formula, space group, theory, net magnetic moment μ [Bohr magnetons per atom]
orthorhombic La2ScMg, #44, DFT-r2SCAN, 0.00
monoclinic K2TlCeSe4, #10, r2SCAN+rVV10, 0.09
Fe6Ni2Pt, C2/m, DFT-r2SCAN, 2.10
rhombohedral MnPaO3, #167, r2SCAN+U, 0.80